First-principles data

## ZrSiO4(110) (I41/amd) deposited on PrOBr(001) (P4/nmm)
r²SCAN+rVV10 with HSE06 band edges results
remark: 4f levels left out
valence band offset ΔE_v (positive if lower in PrOBr): -1.65 eV
conduction band offset ΔE_c (positive if lower in PrOBr): -0.54 eV

## In0.9375Ga0.0625As/GaAs0.3125Sb0.6875 heterostructure, pseudomorphic on InP(110)
HSE06 + spin-orbit coupling results
conduction band offset ΔE_c (positive if lower in In0.9375Ga0.0625As): 0.711 eV
valence band offset ΔE_v (positive if lower in GaAs0.3125Sb0.6875): -0.412 eV
calculated band gap E_g of In0.9375Ga0.0625As: 0.394 eV
calculated band gap E_g of GaAs0.3125Sb0.6875: 0.693 eV